{"formula": "MnVI4", "sg": "Imma", "xc": "r2SCAN+rVV10", "computed Eg [eV]": 1.8}
{"formula": "(N2H4)(Se2Br2)2", "sg": "P-1, no. 2", "xc": "r2SCAN+D4", "computed Eg [eV]": 1.0}